crystal  space group  method  calculated smallest direct gap [eV]  measured
Cu2S  Pn-3m  HSE06  2.604  Cu2S (γ): smallest direct gap = 1.83 eV (film, 300 K, transmission and reflection)